First-principles data

formula	theory	triplet-to-singlet excitation energy [eV]
singly negative NV centre in zinc-blende SiC with back-site tin, a lattice strain of (0, 0, +1)% and a nuclear spin bath of 2.1% ¹³C and 2.4% ²⁹Si	r2SCAN broken-symmetry total energies	0.16